Simulation summary

[transition-state theory on rev-vdW-DF2//r2SCAN+rVV10] OH-covered Cu2O(100) (5.6 bridging OH per nm²), a model for native Cu oxide, H2 adsorbed, 1.43 nm² periodic slab model (remark: not checked against measurements): log10[k_des,mol (s⁻¹)] at 150 °C = 12.5, log10[k_des,mol (s⁻¹)] at 250 °C = 12.4, log10[k_des,mol (s⁻¹)] at 350 °C = 12.4, log10[k_des,mol (s⁻¹)] at 450 °C = 12.3
[r2SCAN+rVV10 with HSE06 band edges] 1T-hafnium(IV) sulfide, Ge-on-Hf substitution (Ge_Hf) (remark: a charge may not be stable; such peaks were too low in GaN): Eem (radiative h⁺ capture, initial charge -1) = 0.75 eV
[harmonic transition-state theory on RPBE//rev-vdW-DF2] surface reaction C2H5_ads → C2H4_ads + H_ads on TiN(100), N/Ti termination: log10 k_fwd (s⁻¹) at 200 °C = 0.4, log10 k_fwd (s⁻¹) at 300 °C = 2.7, log10 k_fwd (s⁻¹) at 400 °C = 4.3, log10 of the reverse rate constant in s⁻¹ at 300 °C, per site at unit coverages = 9.7
[DFT-PBEsol] Ni (nickel), vacancy-assisted diffusion of substitutional Ru on Ni sites, path: the lowest for long-range travel (remark: a rival form or path lies close; the same calculation in RPBE missed its lab check): lowest principal value of the migration dipole tensor, P_saddle − ⟨P_ground⟩ with the ground state averaged over its orientations (positive when it dilates the lattice) = -4.9 eV, second-largest eigenvalue of the migration dipole tensor P_sad − ⟨Pgs⟩, ground state averaged over its orientations, positive sign for dilation = 0.7 eV, largest principal value of the saddle-point elastic dipole tensor relative to the orientationally averaged ground-state dipole tensor (positive for lattice expansion) = 7.2 eV
[LAK on r2SCAN geometries] amorphous InGaZnO4 of low density (4.75 g/cm³), O atom (bonded to 1 In, 1 Ga and 1 Zn; 2.38 Å from the defect) at an O vacancy holding one H (charge +1; as H on metal; the missing O was bonded to 1 In, 1 Ga and 2 Zn; nearest metals Zn at 1.7 Å, Zn at 1.9 Å, Ga at 2.2 Å, In at 2.5 Å and Zn at 3.1 Å) (remark: such values missed their lab check; a learned potential made the glass): C_Q (e²qQ/h) of ¹⁷O = 4.10 MHz
[hybrid DFT (HSE06)] monoclinic HfO2(001) on amorphous SiO2, O atom (bonded to 4 Hf at 2.11 to 2.52 Å; 2.5 Å from the defect's centre; 2.6 Å into the monoclinic HfO2 from the interface) at an O vacancy (charge 0; 1.5 Å into the monoclinic HfO2 from the interface) in a stack (remark: one small model of the interface): ground-state intrinsic atomic orbital charge q_IAO of O = -0.79 e
[HSE06-D3(BJ)//r2SCAN+rVV10] SiC (4H polytype, (0001) surface, each top Si singly H-terminated), etch step (*C)3SiF + HF(g) + H2O(g) → (*C)2SiF2 + *CH + H2O(g) (HF breaking the Si-C back bond, with H2O as the proton's relay), lateral cell size: 0.98 nm² (remark: not checked against measurements; on the hexagonally stacked one of this polytype's two terraces): combined adsorption energy E_ads of both molecules in the pre-reaction complex (negative if favourable) = -0.74 eV, relative energy of the separated products (separated reactants = 0) = 0.93 eV, E(adsorbed products) − E(separated reactants) = 0.76 eV, desorption energy of the gas-phase product = 0.17 eV
[DFT (LDA)] Y-doped wurtzite ZnO with Y on 8.33% of cation sites and charge-compensating vacancies on 4.17% of cation sites, no applied stress, one SQS realization with cell contents Zn42Y4O48 (remark: the same calculation in r2SCAN+rVV10 missed its lab check): electronic dielectric constant in the basal plane = 4.74, optical dielectric constant along the c-axis = 4.81
[rev-vdW-DF2] SiH3 overlayer on C54 TiSi2(131) (mixed Si/Ti termination, a < b < c), periodic surface cell of 1.11 square nanometres: work function at a coverage of 0.9 per nm² = 4.60 eV, q_Bader per adsorbate (average, 0.9 nm⁻²) = -0.38 e, work function at a coverage of 1.8 per nm² = 4.73 eV, q_Bader per adsorbate (average, 1.8 nm⁻²) = -0.33 e, work function at a coverage of 2.7 per nm² = 4.78 eV, q_Bader per adsorbate (average, 2.7 nm⁻²) = -0.29 e
[DFT (r2SCAN)] Ga2O3 with an amorphous structure, O atom (neighbours Ga at 1.90 Å (which has 4 O), Ga at 1.91 Å (5 O), Ga at 1.95 Å (4 O); 2.4 Å from the defect) at interstitial H (charge 0; as H on metal; nearest metals Ga at 1.8 Å, Ga at 1.9 Å, Ga at 2.4 Å, Ga at 2.9 Å and Ga at 3.0 Å) (remark: a learned potential made the glass; the structure isn't a minimum in HSE06; this form is never the stable one in HSE06): s-projected atomic spin population (PAW sphere) = 0.007 electrons, p-orbital spin population in the atom's PAW sphere = 0.063 electrons
[DFT (r2SCAN)] Al7ScN8 (Cm), Na-on-Al substitution (Na_Al), ordered alloy, Wyckoff position 2a, coordinated by 4 N at an average distance of 1.91 Å (remark: this charge state isn't settled): shortest Na–N separation, defect charge +4 = 2.22 Å, Δr(Na) from the lattice site, q = +4 = 2.03 Å, shortest Na–N separation, defect charge -1 = 2.18 Å, Δr(Na) from the lattice site, q = -1 = 0.09 Å
[RPBE] α-moly disilicide (remark: not checked against measurements): squared Drude plasma frequency (ħω_p)² along a = 4.48 eV², cc component of the squared intraband plasma frequency, (ħω_p,cc)² = 6.93 eV²